First-principles data

According to DFT-r2SCAN, orthorhombic Pd-Pt-Bi compound Pd7Pt2Bi2 (Imm2, #44) has a real dielectric function ε1(633 nm) of -11 and an absorptive part ε2 of the complex permittivity for 633 nm light of 22.
According to r2SCAN+rVV10, orthorhombic C11H10Cl2N2O9 (P21212, #18) has a conduction-band density-of-states effective mass of 5.0 m₀, a CB effective density of states at room temperature of 2.8e+20 cm⁻³, an E_CB2 − E_CB1 of 0.00 eV, a hole effective mass of 31 m₀, a m*_DOS,h of 20 m₀ and an effective density of states at the valence band edge at room temperature of 2.2e+21 cm⁻³.
According to DFT-r2SCAN, tetragonal lithium beryllium chloride (Li2BeCl4) (I-42m, #121) has a size of the Be NMR quadrupolar coupling CQ of 0.013 MHz, a highest zero-field quadrupole resonance frequency of the Be nuclei of 0.006 MHz, a Vzz at the Cl nucleus of 8.24 ×10²¹ V/m², an electric field gradient asymmetry η at the chlorine nucleus of 0.60, a size of the Cl NMR quadrupolar coupling CQ of 16.3 MHz and a highest zero-field quadrupole resonance frequency of the Cl nuclei of 8.62 MHz.
At the DFT-r2SCAN level, rhombohedral barium indium oxide (Ba3In4O9) (R32, #155) shows an average QTAIM atomic volume of Ba of 24.2 Å3, an average QTAIM atomic volume of In of 12.0 Å3 and an average QTAIM atomic volume of O of 14.0 Å3.
According to r2SCAN+rVV10, monoclinic NbSSe2 (P21/m, #11) has a small-sphere absorption in water over the 400–700 nm range of 12 μm²/μm³ and a small-sphere absorption in water over the 700–1350 nm range of 4.9 μm²/μm³.
At the DFT-HSE06 level, monoclinic iron(II) hydroxychloride (C2/m, #12) shows a magnitude of the largest Fe magnetic moment within atomic spheres of 3.48 μB.
According to r2SCAN+rVV10, orthorhombic thallium lead iodide (Tl3PbI5) (P212121, #19) has a conduction-band density-of-states effective mass of 0.93 m₀, a CB effective density of states at room temperature of 2.3e+19 cm⁻³, an E_CB2 − E_CB1 of 0.02 eV, a hole effective mass of 2.6 m₀, a m*_DOS,h of 5.0 m₀ and an effective density of states at the valence band edge at room temperature of 2.8e+20 cm⁻³.
According to DFT-r2SCAN, orthorhombic calcium palladium oxide (CaPdO3) (Cmcm, #63) has a Pugh ratio (K/G) of 1.95, a longitudinal sound velocity of 6.86 km/s, a transverse wave speed cT of 3.78 km/s, an average speed of sound of 4.22 km/s, a TD of 561 K and a minimum lattice contribution to the thermal conductivity of 1.6 W m-1 K-1.
At the DFT-r2SCAN level, monoclinic Ta-Nb-W compound Ta4Nb3W2 (C2/m, #12) shows a reflectance at 450 nm of 50 %, a reflectance at 550 nm of 51 %, a reflectance at 633 nm of 52 % and a reflectance at 650 nm of 52 %.
At the DFT-HSE06 level, rhombohedral lithium cerium neptunium sulfide (Li3Ce3NpS8) (R-3m, #166) shows a calculated minimum direct energy gap of 2.60 eV.
According to r2SCAN+rVV10, triclinic C10H22O4SeSn2 (P-1, #2) has an electron occupation of the 2p subshell per carbon atom of 3.1, a C 2p-band center vs. VBM (occupied states) of -4.30 eV, an electron occupation of the 2p subshell per oxygen atom of 4.7, an O 2p-band center vs. VBM (occupied states) of -3.80 eV, an electron occupation of the 4p subshell per selenium atom of 3.9 and a Se 4p-band center vs. VBM (occupied states) of -1.78 eV.
According to r2SCAN+rVV10, tetragonal BrHfI5Tl2 (I4mm, #107) has an average volume per atom of 39 Å3/atom.
According to r2SCAN+rVV10 shifted to the HSE06 gap, monoclinic rubidium barium copper chloride (RbBaCuCl4) (P21/m, #11) has an energy at which direct absorption first reaches 1 per micrometre of 4.69 eV, a calculated absorption onset relative to the band gap of 0.31 eV, an energy at which direct absorption first reaches 10 per micrometre of 5.56 eV, a direct contribution to the absorption coefficient at 589 nm of 0.00 per μm and a maximum theoretical PV efficiency for a 0.5-micrometer-thick absorber (direct absorption only) of 0.0 %.
According to DFT-HSE06, monoclinic lithium iron fluoride (LiFeF5) (C2/c, #15) has a magnitude of the largest Fe magnetic moment within atomic spheres of 3.23 μB.
According to DFT-r2SCAN, orthorhombic Sc-Zr-Co compound Sc5ZrCo6 (Cmmm, #65) has a Bader partial charge averaged over Sc sites of 1.43 e, a Bader partial charge averaged over Zr sites of 1.30 e and a Bader partial charge averaged over Co sites of -1.41 e.
At the DFT-r2SCAN level, monoclinic N3O2Ti8 (C2/m, #12) (remark: elastically unstable) shows a single-crystal elastic constant C11 of 328 GPa, a single-crystal elastic constant C12 of 119 GPa, a single-crystal elastic constant C13 of 142 GPa, a single-crystal elastic constant C22 of 347 GPa, a single-crystal elastic constant C23 of 138 GPa and a single-crystal elastic constant C33 of 340 GPa.